Simulation summary

The reaction O-[C3H9Si]* + AlCl3 → O-AlCl2* + [C3H9Si]Cl at a full inhibitor layer of (dimethylamino)trimethylsilane (bound by SiMe3(NMe2) + H* → SiC3H9* + C2H7N; 0.7 per nm²) on methylated a-SiO2 (SiOCH model) with 2.8 Si-CH3 and 1.4 OH per nm² (supercell area of 1.45 nm²) was studied in optB88-vdW//r2SCAN+rVV10 (remark: not checked against measurements; one patch of a glass that a learned potential made; the slab may have a lower form), where its transition-state energy (relative to the separated reactants) equals 0.03 eV, its activation barrier (from the adsorbed state) equals 1.23 eV, its reaction energy (from the separated reactants to the adsorbed products) equals -1.14 eV and its reaction energy (from the separated reactants to the separated products) equals 0.08 eV.
The reaction O-H* + MoO2Cl2 → O-MoO2Cl* + HCl at a full inhibitor layer of dichlorodimethylsilane (bound by SiMe2Cl2 + H* → SiC2H6Cl* + HCl; 3.6 per nm²), less one molecule per cell, on a-Al2O3 with a surface OH coverage of 7.2 per nm² (supercell area of 1.11 nm²) was studied in r2SCAN+rVV10 (remark: not checked against measurements; one patch of a glass that a learned potential made; the slab has a lower form), where its transition-state energy (relative to the separated reactants) equals 0.65 eV, its activation barrier (from the adsorbed state) equals 1.30 eV, its reaction energy (from the separated reactants to the adsorbed products) equals 0.35 eV and its reaction energy (from the separated reactants to the separated products) equals 0.11 eV.
The reaction Mo(CO)6 → Mo(CO)5* + CO* at a full inhibitor layer of benzaldehyde (bound by benzaldehyde → C7H5O* + ½ H2; 2.0 per nm²) on bare W(110) (1.48 nm² cell) was studied in optB88-vdW//r2SCAN+rVV10 (remark: not checked against measurements; from a constrained structure, not a true saddle), where its transition-state energy (relative to the separated reactants) equals 0.15 eV, its activation barrier (from the adsorbed state) equals 0.64 eV and its shift of the transition-state energy by the inhibitor (inhibited less uninhibited surface, each at its best site) equals 4.65 eV.
Within HSE06-D3(BJ)//r2SCAN+rVV10, the reaction N-H* + Hf(MeCp)2Me2 → N-Hf(MeCp)2Me* + CH4 (Hf(MeCp)2Me2 = dimethylbis(methylcyclopentadienyl)hafnium) at a full inhibitor layer of acetic acid (bound by AcOH + NH2* → C2H3O2* + NH3; 4.3 per nm²), less one molecule per cell, on amorphous Si3N4 surface with 4.3 NH2 nm⁻² and 4.3 NH nm⁻² (supercell area of 1.16 nm²) (remark: not checked against measurements; its edge-sharing tetrahedra may be unusually reactive; one patch of a glass that a learned potential made; the slab has a lower form) is found to have a transition-state energy (relative to the separated reactants) of 0.95 eV, a shift of the transition-state energy by the inhibitor (inhibited less uninhibited surface, each at its best site) of 0.98 eV, a reaction energy (from the separated reactants to the adsorbed products) of -0.79 eV and a reaction energy (from the separated reactants to the separated products) of -0.59 eV.
The reaction HfCp(NMe2)3 → C11H22HfN3* + H* (by C-H scission; HfCp(NMe2)3 = (cyclopentadienyl)tris(dimethylamido)hafnium) at a full inhibitor layer of hexafluoroacetylacetone (enol) (bound by Hhfac → C5HO2F6* + ½ H2; 2.5 per nm²), less one molecule per cell, on Ru(0001) (clean surface) (supercell area of 1.57 nm²) was studied in optB88-vdW//r2SCAN+rVV10 (remark: not checked against measurements), where its transition-state energy (relative to the separated reactants) equals -1.49 eV, its activation barrier (from the adsorbed state) equals 0.80 eV and its shift of the transition-state energy by the inhibitor (inhibited less uninhibited surface, each at its best site) equals 0.68 eV.